Calculations on BaAu2Sn2 (P21/m) with PBEsol yield an average distance from the Sn site to its first coordination shell of 2.784 Å.
Calculations on ordered SnS1.75Te0.25 (Pm) with r²SCAN+D3(BJ) yield an average distance from the Sn site to its first coordination shell of 2.597 Å.